{"compound": "orthorhombic AlB2N3", "space_group": "Imm2", "method": "DFT-PBE", "unit-cell edge length a [Å]": 2.734, "lattice constant b [Å]": 8.216, "unit-cell parameter c [Å]": 3.938, "crystallographic density Dx [g/cm3]": 3.402, "average distance from each atom to its closest neighbor [Å]": 1.622, "minimum distance between any two atoms [Å]": 1.575}
{"compound": "beta-Ti3Au", "space_group": "Pm-3n", "system": "Cu substituting for Au, 1 in 8", "method": "DFT-r2SCAN", "unit-cell edge length a [Å]": 5.076, "average distance from the impurity site to the 12 nearest atoms [Å]": 2.815, "change in cell volume per atom [%]": -0.715}
{"compound": "monoclinic ordered Ge1.5Si1.5N4", "space_group": "Pm", "system": "O dopant on a N site (ON) (site 6 of 8), 1 in every 16 substituted", "method": "DFT-PBEsol", "unit-cell edge length a [Å]": 7.837, "lattice constant b [Å]": 3.024, "unit-cell parameter c [Å]": 7.876, "average distance from the impurity site to the 3 nearest atoms [Å]": 1.849, "change in cell volume per atom [%]": 1.473}
{"compound": "Ti5CN4", "space_group": "C2/m", "method": "DFT-r2SCAN", "unit-cell edge length a [Å]": 9.989, "lattice constant b [Å]": 3.009, "unit-cell parameter c [Å]": 7.378}
{"compound": "rhombohedral ordered W0.8Mo0.2", "space_group": "R-3m", "method": "DFT-PBEsol", "unit-cell edge length a [Å]": 4.453, "unit-cell parameter c [Å]": 13.64}
{"compound": "tetragonal Ga3K2", "space_group": "I4/mmm", "system": "Hg dopant on a Ga site (HgGa) (4-fold site), with 3.33% mercury", "method": "DFT (LDA)", "unit-cell edge length a [Å]": 5.984, "unit-cell parameter c [Å]": 14.21, "average distance from the impurity site to the 4 nearest atoms [Å]": 2.832, "change in cell volume per atom [%]": 0.318}
{"compound": "monoclinic ZnN2H4Se", "space_group": "P21", "system": "In dopant on a Zn site (InZn), 1 in every 4 substituted", "method": "DFT-PBEsol", "unit-cell edge length a [Å]": 3.961, "lattice constant b [Å]": 6.601, "unit-cell parameter c [Å]": 7.221, "mean dopant–nearest-neighbour distance [Å]": 2.355, "change in cell volume per atom [%]": 5.848}
{"compound": "ordered W0.25Mo0.75Se0.5Te1.5", "system": "2D sheet", "method": "rVV10", "unit-cell edge length a [Å]": 3.481, "lattice constant b [Å]": 6.298, "thickness excluding van der Waals radii [Å]": 10.97}
{"compound": "monoclinic ordered WS1.5Se0.5", "space_group": "Cm", "system": "As dopant on a S site (AsS) (site 3 of 3), 1 in every 18 substituted", "method": "r2SCAN+D3(BJ)", "unit-cell edge length a [Å]": 12.57, "lattice constant b [Å]": 3.217, "unit-cell parameter c [Å]": 5.568, "average distance from the impurity site to the 3 nearest atoms [Å]": 2.528, "change in cell volume per atom [%]": -0.234}
{"compound": "Ta2NbGe6", "space_group": "C222", "system": "As substituting for Ge (next to 5 Ge, 3 Nb and 2 Ta), 1 in 24", "method": "DFT-PBE", "unit-cell edge length a [Å]": 5.005, "lattice constant b [Å]": 8.674, "unit-cell parameter c [Å]": 6.805, "average distance from the impurity site to the 10 nearest atoms [Å]": 2.817, "change in cell volume per atom [%]": 0.105}
{"compound": "rhombohedral Ga2CS", "space_group": "R3m", "method": "PBE+D3(BJ)", "unit-cell edge length a [Å]": 3.515, "unit-cell parameter c [Å]": 18.39}
{"compound": "MgGeBr6", "system": "Fe dopant on a Ge site (FeGe) in a sheet, 1 in every 4 substituted", "method": "DFT-PBE", "unit-cell edge length a [Å]": 6.640, "thickness excluding van der Waals radii [Å]": 2.966, "average distance from the impurity site to the 6 nearest atoms [Å]": 2.437, "relative change in area per atom [%]": -0.599}
{"compound": "trigonal SnGeSi", "space_group": "P3m1", "system": "Al dopant on a Ge site (AlGe) (next to 3 Ge and 1 Si), 1 in every 12 substituted", "method": "DFT-r2SCAN", "unit-cell edge length a [Å]": 4.167, "unit-cell parameter c [Å]": 20.53, "average distance from the impurity site to the 4 nearest atoms [Å]": 2.501, "change in cell volume per atom [%]": -0.087}
{"compound": "Fe8CoNi7", "space_group": "P2/m", "method": "DFT-PBEsol", "unit-cell edge length a [Å]": 4.297, "lattice constant b [Å]": 4.947, "unit-cell parameter c [Å]": 8.211, "cell angle beta (conventional cell) [°]": 99.87}
{"compound": "tetragonal perovskite TiBaO3", "method": "DFT-PBEsol", "unit-cell edge length a [Å]": 3.967, "crystallographic density Dx [g/cm3]": 6.045, "average distance from each atom to its closest neighbor [Å]": 2.089, "mean bond length at the Ba site for 8-fold coordination [Å]": 2.798, "measured": "a = 3.996, c = 4.03 Å (tetragonal perovskite, polycrystal, XRD), density = 6.06 g/cm³ (tetragonal, single crystal, 299 K)"}
{"compound": "CdCl2-type CdBr2", "method": "r2SCAN+D3(BJ)", "unit-cell edge length a [Å]": 3.989, "unit-cell parameter c [Å]": 18.94, "crystallographic density Dx [g/cm3]": 5.195, "average distance from each atom to its closest neighbor [Å]": 2.784, "mean interlayer distance [Å]": 6.313, "measured": "a = 3.95 Å, density = 5.19 g/cm³ (298 K)"}